Calculated properties

Formula & Symmetry & Case & Method & Migration barrier for Mg by vacancies in all three directions [eV] \\
\hline
chalcopyrite As$_2$MgSi & I$\bar{4}$2d, tetragonal & ion: Mg, by: vacancy, directions: 3 & r2SCAN (on a learned potential's structures, which DFT didn't relax again where its forces were small, with any size correction from that potential's own relaxations) & 0.53 \\
Mg3SbAs & P3m1 & ion: Mg, by: vacancy, directions: 3 & r2SCAN (on a learned potential's structures, which DFT didn't relax again where its forces were small, with any size correction from that potential's own relaxations) & 0.68 \\